Calculated properties

We ran vdW-DF-C09 on S incorporated on the O sublattice (site 3 of 5) in monoclinic Lu2TiSiO7 [Cm] (1/21 substitution) (remark: doubtful: it includes the strain energy of another functional's geometry) and found that its substitution energy is 3.52 eV.
We ran SCAN+rVV10 on Tl incorporated on the Al sublattice (next to 5 Al) in tetragonal BaRhAl6 [P4/mmm] (1/24 substitution) (remark: doubtful: it includes the strain energy of another functional's geometry) and found that its substitution energy is -0.16 eV.
When Si incorporated on the C sublattice (next to 4 Nb and 2 V) in monoclinic Nb4VC5 [C2/m] (1/15 substitution) is calculated with DFT-PBEsol, the substitution energy is 1.98 eV.
We ran DFT-PBEsol on Na substituting for Ca in CaYCuSTe2 [Cmcm] (1 in 6) and found that its substitution energy is 1.95 eV.
We ran DFT-PBEsol on Ag incorporated on the Pb sublattice (site 5 of 6) in monoclinic Pb6S2Se3Te [Pm] (1/12 substitution) and found that its substitution energy is 1.53 eV.
We ran r2SCAN+SOC on Ti substituting for Sc in Sc4Ru3In [P4/mmm] (1 in 16) (remark: doubtful: it includes the strain energy of another functional's geometry) and found that its substitution energy is 0.00 eV.
When Hf substituting for Y in Y2Al3Si2 [C2/m] (1 in 8) is calculated with PET-OMat-S (machine-learned potential), the substitution energy is 0.62 eV.
We ran BLYP on Sn incorporated on the Ga sublattice (4-fold site) in orthorhombic Sr2Pt4Ga3Bi [C222] (1/9 substitution) (remark: doubtful: it includes the strain energy of another functional's geometry) and found that its substitution energy is 0.31 eV.
When Ru incorporated on the Pb sublattice (site 2 of 2) in orthorhombic Pb3O4 [Pbam] (1/12 substitution) is calculated with DFT (LDA), the substitution energy is 2.53 eV.
When Ba incorporated on the Sr sublattice in monoclinic Sr2CaPt7Si2 [C2/m] (1/6 substitution) is calculated with DFT-PBEsol, the substitution energy is 0.30 eV.
When Ga substituting for Pb (site 1 of 2) in Pb2ZrNbO6 [R3m] (1 in 8) is calculated with DFT-HSE06, the substitution energy is -1.15 eV.
We ran r2SCAN+rVV10 on Pb incorporated on the Sn sublattice in orthorhombic Sc5Ga2Sn [Fmmm] (1/4 substitution) and found that its substitution energy is 0.40 eV.
We ran DFT-r2SCAN on Y incorporated on the In sublattice in monoclinic In2Si2O7 [C2/m] (1/8 substitution) and found that its substitution energy is -5.44 eV.
We ran vdW-DF3-opt2 on Zr incorporated on the vanadium sublattice in cubic Nb2VMo [F-43m] (1/8 substitution) and found that its substitution energy is 0.42 eV.
When Bi incorporated on the Pb sublattice (next to 5 S and 1 Se) in orthorhombic Pb4S3Se [Cmmm] (1/16 substitution) is calculated with DFT-r2SCAN, the substitution energy is 1.27 eV.
We ran DFT-HSE06 on Mn incorporated on the Co sublattice (site 1 of 2) in tavorite-type LiCoSO4F (1/4 substitution) and found that its substitution energy is -1.01 eV.
When Bi incorporated on the Te sublattice (3-fold site) in orthorhombic BaYAgTe3 [Cmcm] (1/18 substitution) is calculated with DFT (LDA) (remark: doubtful: it includes the strain energy of another functional's geometry), the substitution energy is 1.92 eV.
We ran PET-OMat-S (machine-learned potential) on Hf incorporated on the Pu sublattice in cubic PuIr2 [Fd-3m] (1/8 substitution) and found that its substitution energy is 0.73 eV.
When Bi incorporated on the Sb sublattice in tetragonal Al5AsSb4 [I-4] (1/16 substitution) is calculated with DFT-r2SCAN, the substitution energy is 0.58 eV.
We ran DFT-r2SCAN on Pt incorporated on the Si sublattice in β-ZrSi [Cmcm] (1/12 substitution) and found that its substitution energy is -0.15 eV.
When Pd substituting for Pt (10-fold site) in MoPt2Si3 [Pmc21] (1 in 8) is calculated with optPBE-vdW (remark: doubtful: it includes the strain energy of another functional's geometry), the substitution energy is 0.24 eV.
When C incorporated on the O sublattice (site 3 of 3) in tetragonal KBa3Nb4O12 [P4/mmm] (1/24 substitution) is calculated with WC (remark: doubtful: it includes the strain energy of another functional's geometry), the substitution energy is 6.46 eV.
We ran DFT (LDA) on In substituting for Au in CaAuZn3 [C2/c] (1 in 6) (remark: doubtful: it includes the strain energy of another functional's geometry) and found that its substitution energy is 0.83 eV.
When Y incorporated on the Hf sublattice in orthorhombic HfNiP [Pnma] (1/8 substitution) is calculated with MACE-MPA-0 (machine-learned potential), the substitution energy is 0.19 eV.
We ran DFT-HSE06 on Si incorporated on the vanadium sublattice (12-fold site) in tetragonal V5Se4 [I4/m] (1/15 substitution) (remark: doubtful: it includes the strain energy of another functional's geometry) and found that its substitution energy is 0.64 eV.
We ran r2SCAN+rVV10 on Ag incorporated on the Cu sublattice (site 2 of 5) in tetragonal Y2Cu7Al [P-4m2] (1/28 substitution) and found that its substitution energy is 0.14 eV.
We ran DFT-HSE06 on W substituting for In in chalcopyrite CuInSe2 [I-42d] (1 in 10) (remark: doubtful: it includes the strain energy of another functional's geometry) and found that its substitution energy is 3.56 eV.
When W incorporated on the Ni sublattice in cubic V3Ni [Pm-3n] (1/8 substitution) is calculated with TPSS (remark: doubtful: it includes the strain energy of another functional's geometry), the substitution energy is 0.74 eV.
We ran PET-MAD-S 1.6 (machine-learned potential) on Ag incorporated on the Zn sublattice in tetragonal HgZnSe2 [I-42d] (1/8 substitution) and found that its substitution energy is 1.89 eV.
We ran DFT-HSE06 on B incorporated on the N sublattice in tetragonal ZrTa2N [P4/nmm] (1/8 substitution) and found that its substitution energy is 2.17 eV.
When Si incorporated on the Ge sublattice (site 1 of 2) in tetragonal YGe2NbO8 [I-4m2] (1/8 substitution) is calculated with DFT-r2SCAN (remark: doubtful), the substitution energy is -3.60 eV.
We ran PET-OMAD-S (machine-learned potential) on Mo incorporated on the Hf sublattice (3-fold site) in orthorhombic Hf5Co2Sb [Fmmm] (1/20 substitution) and found that its substitution energy is 1.11 eV.